Computed values

With r²SCAN+rVV10, we obtain for OsBr3Cl2 (P-1) an energy separation to the next valence band of the same spin of 0.07 eV.
With r2SCAN, we obtain for TmRh3C (#221) an average Bader charge of Tm of 1.67 e, an average Bader charge of Rh of -0.30 e and an average Bader charge of C of -0.78 e.
Calculations on NdRh2Si2 (#139) with r2SCAN yield a shortest Rh–Si bond length of 2.40 Å and a shortest Nd–Si bond length of 3.16 Å.
With r²SCAN+rVV10 shifted to the HSE06 gap, we obtain for RbAgPuS3 (#11) a n(0) of 2.63, a clamped-ion dielectric permittivity ε(∞) of 6.90, a refractive index n (λ = 589 nm) of 2.56, an optical birefringence (λ → ∞) of 0.703, a 589 nm birefringence of 0.366 and a direct absorption onset at α = 1 μm⁻¹ of 1.04 eV.
Calculations on TlH5P2O8 (#15) with r2SCAN yield an average Bader charge of Tl of 0.90 e, an average Bader charge of H of 0.67 e, an average Bader charge of P of 3.88 e and an average Bader charge of O of -1.50 e.
Calculations on ScAuZn11 (#12) with r2SCAN yield an atomic volume of 15.1 Å3/atom.
With r²SCAN+rVV10, we obtain for KNdS2 (R-3m) an in-plane (ab) electron effective mass of 0.50 mₑ and a conduction-band effective mass along c of 0.72 mₑ.
With r²SCAN+rVV10, we obtain for C7H12AgBrN2O7S (#2) an electron effective mass m* of 5.90 mₑ.
With r²SCAN+rVV10, we obtain for Ba2Zn2Sb2O (#194) a zz component of the Zn electric-field-gradient tensor in its principal axis system of -1.33 ×10²¹ V/m², an EFG asymmetry parameter η at the Zn site of 0.00, an abs(C_Q) for Zn of 3.94 MHz, a highest NQR transition frequency for Zn of 1.18 MHz, a zz component of the Sb electric-field-gradient tensor in its principal axis system of -19.2 ×10²¹ V/m² and an EFG asymmetry parameter η at the Sb site of 0.00.
With r2SCAN, we obtain for Y2NiGa (#123) a product of resistivity and electron mean free path along the least favourable axis of 31.5 ×10⁻¹⁶ Ω m².
With r2SCAN, we obtain for Na2HfReO6 (#87) an Im ε_inter at ħω = 0.5 eV of 1.3, an Im ε_inter at ħω = 0.75 eV of 0.45, an Im ε_inter at ħω = 1 eV of 0.19, an Im ε_inter at ħω = 1.25 eV of 0.06, an Im ε_inter at ħω = 1.5 eV of 0.01 and an Im ε_inter at ħω = 2 eV of 0.00.
With r²SCAN+rVV10, we obtain for Y6BiAs3Se2 (#12) a DOS at the Fermi level of 0.29 per eV per atom.
Calculations on K4Tl3MnO8 (C2/m) with r2SCAN yield a magnetization M of 0.00 Bohr magnetons per atom.
With r2SCAN, we obtain for RhPt6Cu (#12) a DOS at the Fermi level of 1.31 per eV per atom.
With r2SCAN, we obtain for Mg6NiPd5 (#65) a stiffness coefficient c11 of 156 GPa, a stiffness coefficient c12 of 57.0 GPa, a stiffness coefficient c13 of 97.1 GPa, a stiffness coefficient c22 of 156 GPa, a stiffness coefficient c23 of 96.5 GPa and a stiffness coefficient c33 of 115 GPa.
With r²SCAN+rVV10, we obtain for C13H19N5O3 (#2) an electron DOS effective mass of 6.8 mₑ, an electron effective density of states (Nc) at 300 K of 4.4e+20 cm⁻³, a gap to the next-higher conduction band of 0.01 eV, a hole effective mass m_h* of 22 mₑ, a m*_DOS,h of 12 mₑ and an effective density of states at the valence band edge at 300 K of 1.1e+21 cm⁻³.
Calculations on La2Mo2Ge2C (#12) with r2SCAN yield a perceptual lightness L* of 75, an a* of 1, a CIELAB yellow-blue coordinate b* of 0.00 and a C* of 1.
With r²SCAN shifted to the HSE06 gap, we obtain for K2Li3GaO4 (#14) a refractive index n for 589 nm light polarised at 31° to the c axis of 1.68, a refractive index at 589 nm for light polarized at 52° to a of 1.69 and a refractive index n_b at 589 nm of 1.69.
Calculations on Sr4AgIn12 (Im-3m) with r2SCAN yield a reflectivity for light of wavelength 450 nm of 72 %, a reflectivity for light of wavelength 550 nm of 74 %, a reflectivity for light of wavelength 633 nm of 77 % and a reflectivity for light of wavelength 650 nm of 77 %.
With r2SCAN, we obtain for Hf2Ti4N3S3 (C2/c) a product of resistivity and electron mean free path along the least favourable axis of 27.4 ×10⁻¹⁶ Ω m².
With r²SCAN+rVV10, we obtain for α-BeI2 (Ibam) a splitting of the top two valence bands of 0.00 eV.
Calculations on ordered Hf0.2Ti0.8Rh (#123) with r2SCAN yield a Hf 5d PDOS at E_F (states/eV/Hf atom) of 0.98, a Ti 3d PDOS at E_F (states/eV/Ti atom) of 1.36 and a Rh 4d PDOS at E_F (states/eV/Rh atom) of 0.71.
Calculations on NiRuRh2 (#139) with r2SCAN yield a calculated bandgap of 0.00 eV.
Calculations on L12 ZrPt3 (Pm-3m) with r2SCAN yield an absorption cross section per unit volume of a small sphere in water from 400 to 700 nm of 6.5 μm²/μm³ and an absorption cross section per unit volume of a small sphere in water from 700 to 1350 nm of 1.3 μm²/μm³.